Calculated properties

## α-Al2O3 (R-3c, no. 167), Ga-for-Al substitution (Ga_Al), charge +1, spin 1/2, about C1 symmetry, nucleus: Al with 6 O at 1.82 to 2.00 Å, 1.85 Å from the atom with the most spin
PBEsol on HSE06 geometries results
quadrupole coupling eQVzz/h of ²⁷Al: -3.26 MHz
net spin on the atom (in its Voronoi cell): -0.004 electrons

## wurtzite AlN (P63mc), C on N's site, charge 0, spin 1/2, about Cs symmetry, nucleus: Al with 3 N at 1.87 to 1.89 Å and 1 C at 2.03 Å, 2.03 Å from the atom with the most spin
PBEsol on HSE06 geometries results
quadrupole coupling eQVzz/h of ²⁷Al: 7.27 MHz
net spin on the atom (in its Voronoi cell): 0.068 electrons